DFT results

With rev-vdW-DF2, we obtain for NiCp2 adsorbed on Ir(111), with a quarter layer of O in fcc hollows (2×2) (molecular adsorption, coverage 0.98 nm⁻²) (remark: partly dissociated, with a bond stretched by over 18%) a shortest bond from adsorbate Ni to surface O of 1.88 Å.